DFT results

DFT (PBEsol) predicts that trigonal Hf<sub>2</sub>Zr<sub>3</sub>N<sub>4</sub> (hafnium zirconium nitride) (space group #164) (pressurized to 6 GPa) (remark: doubtful) has a DOS within ~0.2 eV of E<sub>F</sub> of 0.462 states/eV per atom.